DFT results

crystal	space group	functional	formation energy per atom [eV per atom]
BaBeHSb	P3m1, #156	PET-OMat-S (machine-learned potential)	-0.60